We ran HSE06 on CuAsO3 (R-3) and found that its calculated smallest direct gap is 0.90 eV.
We ran HSE06 on Mg₂MnN₂ (I4/mmm, No. 139) and found that its calculated smallest direct gap is 0.97 eV.
When MgCrO₄ (R3̄c, No. 167) is calculated with r2SCAN0, the calculated smallest direct gap is 5.11 eV, the density is 2.90 g/cm3 and the signed distance to the hull of all other phases (positive above) is 173 meV atom⁻¹.
We ran PBEsol on beta-Ba₂TiO₄ and found that its calculated smallest direct gap is 4.37 eV.